Calculated properties

1. amorphous InGaZnO4 of low density (5.24 g/cm³), In atom (bonded to 6 O at 2.12 to 2.29 Å), defect-free, quenched sample 7: HSE06 on r2SCAN geometries (remark: such values missed their lab check, which had only other elements; a learned potential made the glass) ¹¹⁵In quadrupolar coupling constant C_Q 189 MHz